DFT results

DFT-PBEsol run on UCuSb2 in P4/nmm, cobalt incorporated on the copper sublattice, 1 of 8 replaced (remark: doubtful) finished: density of states within about 0.4 eV of the Fermi level = 1.694 states/eV per atom, spin polarisation near the Fermi level = 77.38 %, net spin moment of the cell = 17.04 μB, largest spin moment on one atom = 2.047 μB